According to r²SCAN, WHfSrO6 (space group P-31c) has a mn* parallel to the (001) plane of 2.2 m0 and an electron effective mass me* along the c direction of 2.9 m0. At the r²SCAN level, Ir2NpB2C (space group I4/mmm) shows a Np 6d PDOS per atom integrated over occupied states of 2.1, an occupied Np 6d band center relative to the Fermi level of -3.72 eV, a Np 5f PDOS per atom integrated over occupied states of 4.0, an occupied Np 5f band center relative to the Fermi level of -0.99 eV, an Ir 5d PDOS per atom integrated over occupied states of 7.8 and an occupied Ir 5d band center relative to the Fermi level of -3.25 eV. According to r2SCAN+rVV10, Pu3HgRb4S8 (space group R-3m) has a formation energy per atom of -1.62 eV/atom. At the HSE06 level, CoRh2Te4 (space group C2/m) shows a theoretical Eg of 0.00 eV. According to r2SCAN+rVV10, GeAs2Te4 (space group Pnma) has an electron effective mass me* along the b direction of 0.25 m0, an electron effective mass me* along the c direction of 0.47 m0 and a me* along a of 0.51 m0. At the r²SCAN level, CoMnAs (space group P-62m) shows an As 4p PDOS per atom integrated over occupied states of 4.0 and an occupied As 4p band center relative to the Fermi level of -5.28 eV. According to r²SCAN, Cu2Pd5Cr (space group Pbam) has a V/N of 14.0 Å³/atom. At the r2SCAN+U level, olivine LiFeAsO4 (space group Pnma) shows a dE_g/dP of -9.9 meV/GPa, a theoretical ∂Eg/∂(ln V) of 0.89 eV, a theoretical volume deformation potential of the minimum direct band gap of 0.81 eV, a log-log slope of magnetic moment versus volume of 0.03 and an incompressibility K of 89.3 GPa.